DFT results

GaAl3P4 (P-43m, cubic), Fe_i center, ordered alloy, at the chemical-potential limit that minimizes the defect formation energy, μ_Fe = -0.09 eV referenced to the element by r²SCAN with HSE06 band edges (remark: a lower state may be missing; an unsure finite-size correction; not checked against measurements) → ΔEf(q = +3) with the Fermi energy at the VBM 0.35 eV
magnesium aluminum oxide spinel (Fd-3m, cubic), Sb_Al center, dopant-favourable growth limit, (Δμ_Sb, Δμ_Al) = (-0.42, -5.13) eV with respect to the elements by r²SCAN with HSE06 band edges (remark: not checked against measurements) → ΔEf(q = +1) with the Fermi energy at the VBM -0.56 eV, ΔEf(q = 0) with the Fermi energy at the VBM 3.40 eV, ΔEf(q = -1) with the Fermi energy at the VBM 9.76 eV, ΔEf(q = -2) with the Fermi energy at the VBM 15.86 eV
2H-MoSe2 (P63/mmc), Bi on Mo's site, in the growth that favours it most, with chemical potentials relative to the elements of -1.09 eV for Bi and -2.27 eV for Mo by r²SCAN+rVV10 with HSE06 band edges (remark: not converged with the cell's size; not checked against measurements) → ΔEf(q = -1) with the Fermi energy at the VBM 4.46 eV, ΔHf (EF = E_VBM + Eg/2) 3.77 eV
ordered inverse spinel dizinc stannate (P4_122, tetragonal), B_Sn center, dopant-favourable growth limit, (Δμ_B, Δμ_Sn) = (-5, -3.41) eV with respect to the elements by r²SCAN with HSE06 band edges (remark: not converged with the cell's size; not checked against measurements) → ΔEf(q = +3) with the Fermi energy at the VBM 1.10 eV
MgZn3Se4 (P-43m, cubic), As_Se center, ordered phase of the alloy, optimal growth conditions for incorporation, chemical potentials of -0.22 eV (As) and -1.48 eV (Se) relative to their elemental references by r²SCAN with HSE06 band edges (remark: not checked against measurements) → ΔEf(q = +3) with the Fermi energy at the VBM 1.18 eV, ΔEf(q = +2) with the Fermi energy at the VBM 0.88 eV, ΔEf(q = +1) with the Fermi energy at the VBM 0.96 eV, ΔEf(q = 0) with the Fermi energy at the VBM 1.19 eV, ΔEf(q = -1) with the Fermi energy at the VBM 2.15 eV, ΔHf (EF = E_VBM + Eg/2) 0.84 eV
sphalerite-type cadmium(II) telluride, Pd_Cd center, dopant-favourable growth limit, (Δμ_Pd, Δμ_Cd) = (-0.45, -0.74) eV with respect to the elements by r²SCAN+rVV10 with HSE06 band edges (remark: the defect may not keep this charge in a larger cell; not checked against measurements) → ΔEf(q = +2) with the Fermi energy at the VBM 1.85 eV
cubic scandium(III) oxide, Pd_i center, growth conditions chosen to minimise the dopant's formation energy, Pd chemical potential 0 eV referenced to the element by r²SCAN with HSE06 band edges (remark: a lower state may be missing; not checked against measurements) → ΔEf(q = +2) with the Fermi energy at the VBM -0.50 eV, ΔEf(q = +1) with the Fermi energy at the VBM 1.79 eV, ΔEf(q = 0) with the Fermi energy at the VBM 4.68 eV, ΔHf (EF = E_VBM + Eg/2) 4.63 eV
zinc-blende ZnS, F_S center, dopant-favourable growth limit, (Δμ_F, Δμ_S) = (-3.9, -1.97) eV with respect to the elements by r²SCAN with HSE06 band edges (remark: not checked against measurements) → ΔEf(q = +1) with the Fermi energy at the VBM -0.66 eV, ΔEf(q = -1) with the Fermi energy at the VBM 4.43 eV, ΔHf (EF = E_VBM + Eg/2) 1.03 eV